Computed values

Crystal & Symmetry & System & Functional & Remark & Change in the relaxed work of separation per Ca atom (its segregation energy from the crystal to the new surface, negative if it embrittles) [eV] & Relative change in the relaxed work of separation (from the pure crystal's) [%] \\
\hline
Al & Fm-3m & cleavage through a sheet of Ca on Al sites in the (111) plane, 3.63 Ca per nm² or 1 per 4 primitive cells of the plane, neutral cell, cut between atomic planes 2.30 Å apart & r2SCAN+rVV10 on r2SCAN geometries & the same calculation in r2SCAN missed its lab check & -1.27 & -33.4 \\